We ran HSE06 hybrid DFT on the (100) surface of tetragonal magnesium zinc selenide (MgZn4Se5) (I-4) (t_film = 4.5 Å) and found that its average nearest-neighbour interatomic distance is 2.354 angstrom, its separation of the film's two opposite outermost atomic planes is 3.804 angstrom and its minimum interatomic distance is 2.295 angstrom.
We ran mTASK on CaPt3P (Pm) and found that its density of electronic states g(E) within roughly 0.4 eV on either side of the Fermi level is 0.405 states/eV per atom.
We ran DFT-LDA on tetragonal intermetallic Ir2CoZn(100) (I-4m2) (t_film = 9.2 Å) and found that its E_vac − EF is 5.42 eV.
When hexagonal intermetallic Ru4Rh3Ni(11-20) (P-6m2) (t_film = 6.7 Å) is calculated with r2SCAN+rVV10 (remark: doubtful: it includes the strain energy of another functional's geometry), the E_surf is 3.37 J/m².
When the neutral Zn vacancy (next to 4 Ir, 1 Sr and 5 Zn) in monoclinic intermetallic SrIr5Zn7 (C2) (26-atom host supercell) is calculated with r2SCAN+SOC, the density of electronic states g(E) within roughly 0.4 eV on either side of the Fermi level is 0.553 states/eV per atom.
We ran mBEEF on a neutral Ga interstitial in Ba3CaGa3 (P63/mmc) (42-atom cell, from the pure elements) (remark: doubtful: it includes the strain energy of another functional's geometry) and found that its defect formation enthalpy ΔHf is 0.40 eV.
When tetragonal intermetallic PdIn4 (P4/nbm) is calculated with r2SCAN-L, the density of electronic states g(E) within roughly 0.2 eV on either side of the Fermi level is 0.385 states/eV per atom.
We ran PET-OMat-S (machine-learned potential) on K2VBr6 (C2/m) and found that its cell volume per atom is 32.7 Å³/atom.
We ran PET-OMat-S (machine-learned potential) on tetragonal intermetallic IrCo4 (I4/mmm) and found that its cell volume per atom is 11.7 Å³/atom.
We ran r2SCAN meta-GGA on N on the C site (next to 3 Mo and 1 Si) in hexagonal C3MoSi2 (P63mc) (substituted fraction x = 1/24) and found that its lattice parameter a is 3.090 angstrom, its unit-cell edge length c is 16.16 angstrom, its mean distance between the dopant and its 4 nearest neighbours is 1.981 angstrom and its relative variation of the volume per atom is -0.393 %.
When monoclinic S2Sc3Se2(110) (C2/m) (t_film = 7.0 Å) is calculated with r2SCAN-L (remark: doubtful: it includes the strain energy of another functional's geometry), the E_surf is 0.84 J/m².
When tetragonal intermetallic YPt2Cu2(100) (I4/mmm) (t_film = 5.6 Å) is calculated with HSE12s (remark: doubtful), the E_vac − EF is 3.72 eV.
We ran DFT (PBEsol) on cubic scandium cadmium sulfide (Sc2CdS4) (Fd-3m) (remark: doubtful) and found that its mean clamped-ion dielectric constant is 7.677 and its n∞ (orientational average) is 2.771.
When monoclinic magnesium niobium carbide (Mg2Nb16C9) (C2/m) (close dopant pair) is calculated with DFT (PBEsol) (remark: doubtful), the pair binding energy (negative = bound) is -0.460 eV.
When orthorhombic titanium iron platinum nitride (Ti2FePtN) (Cmmm) is calculated with HSE06 hybrid DFT, the largest single-site spin moment (m_max) is 2.931 Bohr magnetons.
When Sb on the Se site (4-fold site) in monoclinic rubidium thorium silver selenide (Rb2ThAg2Se4) (C2/m) (doped with 12.5% antimony) is calculated with DFT (PBEsol) (remark: doubtful), the net spin magnetization integrated over the cell is 0.255 Bohr magnetons and the largest single-site spin moment (m_max) is 0.067 Bohr magnetons.
When a neutral Nb vacancy in NbCrN (P4/nmm) (24-atom cell, from the pure elements) is calculated with OFR2, the defect formation enthalpy ΔHf is 3.06 eV.
When tetragonal intermetallic MgPd8(100) (I4/mmm) (t_film = 16.5 Å) is calculated with r2SCAN meta-GGA, the E_surf is 1.82 J/m².
We ran HSE06 hybrid DFT on In5AlN5As (P1) and found that its density of electronic states g(E) within roughly 0.4 eV on either side of the Fermi level is 0.052 states/eV per atom.
When the (100) surface of monoclinic zirconium tantalum tungsten carbide (Zr2Ta2WC5) (C2/m) (t_film = 4.6 Å) is calculated with HSE06 hybrid DFT (remark: doubtful: it includes the strain energy of another functional's geometry), the E_surf is 3.82 J/m².
When the (010) surface of LiAlSe2 (Pna21) (12.4 Å film) is calculated with HSE06 hybrid DFT, the E_surf is 0.47 J/m².
When hexagonal intermetallic BaIrGa2 (P63/mmc) is calculated with DFT (PBEsol) (remark: without LO-TO splitting), the ω_max(Γ) is 202 cm^-1.
We ran DFT (PBEsol) on a neutral interstitial H atom in tetragonal As2Ni4SbSr (P4/mmm) (pure-element reservoirs, 32-atom supercell) and found that its defect formation enthalpy ΔHf is 0.12 eV.
We ran optB86b-vdW on a neutral As-on-Sb antisite defect (site 2 of 2) in monoclinic As4Ga7PSb2 (C2) (pure-element reservoirs, 28-atom supercell) (remark: doubtful: it includes the strain energy of another functional's geometry) and found that its defect formation enthalpy ΔHf is -0.60 eV.
We ran PET-OMat-S (machine-learned potential) on the neutral Ga vacancy (site 2 of 3) in monoclinic intermetallic YCu6Ga6 (C2/m) (pure-element reservoirs, 26-atom supercell) and found that its defect formation enthalpy ΔHf is 1.27 eV.
When a neutral native La interstitial in trigonal lanthanum rhodium phosphide (LaRh2P2) (P3221) (pure-element reservoirs, 30-atom supercell) is calculated with r2SCAN meta-GGA, the defect formation enthalpy ΔHf is 3.09 eV.
We ran HSE06 hybrid DFT on Cs4Ba2Cl4IBr3 (Amm2) and found that its conduction-band effective mass is 0.41 m₀.
We ran r2SCAN meta-GGA on Ti on the Sc site in tetragonal intermetallic ScZrRuGa (P4mm) (substituted fraction x = 1/8) and found that its lattice parameter a is 3.252 angstrom, its unit-cell edge length c is 6.664 angstrom, its mean distance between the dopant and its 14 nearest neighbours is 2.980 angstrom and its relative variation of the volume per atom is -0.934 %.
When the neutral Cl vacancy in tetragonal CaCl2I2Rb2 (I4/mmm) (pure-element reservoirs, 35-atom supercell) is calculated with PET-OMat-S (machine-learned potential), the defect formation enthalpy ΔHf is 4.27 eV.
When a neutral Ru vacancy in RuO2 (P42/mnm) (24-atom cell) is calculated with r2SCAN meta-GGA, the density of electronic states g(E) within roughly 0.4 eV on either side of the Fermi level is 0.510 states/eV per atom.
When trigonal Br6GeTlY(11-20) (P312) (t_film = 14.4 Å) is calculated with mBEEF, the conduction band minimum below the vacuum level is 3.21 eV.
When the (100) surface of orthorhombic chromium aluminum boride (Cr2AlB2) (Cmmm) (t_film = 8.7 Å) is calculated with MACE-MPA-0 (machine-learned potential), the E_surf is 2.98 J/m².